Computed values

Ag2HgSiS3Te (Cm)
functional: M08-SO
calculated electronic band gap: 2.99 eV

La2O3 (P-3m1), on the lattice of Pu2O3
functional: r2SCAN meta-GGA
calculated electronic band gap: 4.22 eV
experimental value: unstrained La2O3 (P-3m1): band gap = 6.0 eV

LuCaLiF6 (P3, trigonal), uniaxial strain ∥ [1-100]: +1.6%
functional: SG4
calculated electronic band gap: 7.64 eV

SnAu2MgS4 (I-42m, tetragonal)
functional: MS1
calculated electronic band gap: 0.00 eV

ZnBa2SeO6 (Fm-3m, cubic), uniaxial strain ∥ [001]: +1.2%
functional: HSEsol
calculated electronic band gap: 1.06 eV

Sn2In2Te5 (P-3m1)
functional: HSE06 hybrid DFT
calculated electronic band gap: 0.00 eV

Pd3Y2Zn (P4/mmm, tetragonal), +1% isotropic strain within the (001) plane
functional: SG4
calculated electronic band gap: 0.00 eV

Sn4AgAuPd2 (P-3m1, trigonal), uniaxial strain ∥ [0001]: +0.5%
functional: HSE12
calculated electronic band gap: 0.00 eV

Ag3Pt4Mn2Fe3 (P2/m, monoclinic)
functional: HSE06 hybrid DFT
calculated electronic band gap: 0.00 eV

Al4CuAg2Ir (P3m1, trigonal)
functional: DFT (PBEsol)
calculated electronic band gap: 0.00 eV

Al2VTi3N2 (P-3m1, trigonal)
functional: N12
calculated electronic band gap: 0.00 eV

C6H8O4 (P1, triclinic), 3 GPa
functional: DD-r2SCANH
remark: doubtful: the cell's symmetry or starting geometry may have kept it from a lower structure
calculated electronic band gap: 6.62 eV

Ca2FeO3Br (P4/nmm)
functional: HSE06+D3(BJ)
remark: not the ground state; doubtful
calculated electronic band gap: 1.27 eV

RuNi3SiGe (P-6m2)
functional: HSE06 hybrid DFT
calculated electronic band gap: 0.00 eV

URbO3Cl (P21/m, monoclinic)
functional: r2SCAN meta-GGA
calculated electronic band gap: 2.10 eV

MoZnN2 (P63mc, hexagonal)
functional: DFT (PBEsol)
calculated electronic band gap: 0.00 eV

PbMgPF (P4/nmm), on the lattice of BaMgPF
functional: rev-vdW-DF2
calculated electronic band gap: 0.97 eV

NbYSe4 (I41/a, tetragonal)
functional: mBJ
calculated electronic band gap: 0.75 eV

K2UO4 (I4/mmm), +2% biaxial strain in the (100) plane
functional: AK13
calculated electronic band gap: 2.01 eV

NbHfSrKO6 (F-43m, cubic)
functional: B1WC
calculated electronic band gap: 3.85 eV

ZnNa2SiSe4 (I-4, tetragonal), 2 GPa
functional: CAM-B3LYP
calculated electronic band gap: 5.95 eV

RhRu5 (C2/m, monoclinic)
functional: HSE06 hybrid DFT
calculated electronic band gap: 0.00 eV

Sn3GeO8 (Immm)
functional: HSE06 hybrid DFT
calculated electronic band gap: 2.83 eV

Zn2Si2P3As (C2, monoclinic)
functional: HSE06 hybrid DFT
calculated electronic band gap: 1.92 eV

černýite (copper cadmium tin sulfide), uniaxial strain ∥ [100]: -0.5%
functional: r2SCANh
calculated electronic band gap: 1.05 eV
experimental value: unstrained Cu2CdSnS4 (stannite, I-42m): band gap = 1.24 eV (300 K, direct, average or recommended value)

RhCoCuF6 (P312, trigonal), uud state
functional: HSE06 hybrid DFT
remark: doubtful: differences from other cells or methods may come from unequal k-meshes, smearings or other settings
calculated electronic band gap: 1.55 eV

PdZrSi3 (P2/m, monoclinic)
functional: r2SCAN meta-GGA
calculated electronic band gap: 0.00 eV

S (Pnnm), -3% biaxial strain in the (001) plane
functional: rev-vdW-DF2
calculated electronic band gap: 1.74 eV
experimental value: unstrained S (Fddd): band gap = 2.5 eV

CuAu3 (Pmmn, orthorhombic)
functional: HSE12s
calculated electronic band gap: 0.00 eV
experimental value: CuAu3 (ordered L1_2, Pm-3m): band gap = 0 eV (metallic, no gap)

Sn2CdBaO6 (R32, rhombohedral)
functional: DFT (PBEsol)
calculated electronic band gap: 0.87 eV

GaCoRuNb (F-43m, cubic), in the unit cell of NbRuCoAl
functional: WC
calculated electronic band gap: 0.00 eV

AlRuCrHf (F-43m, cubic), +2.4% isotropic strain within the (111) plane
functional: HSE06 hybrid DFT
calculated electronic band gap: 0.24 eV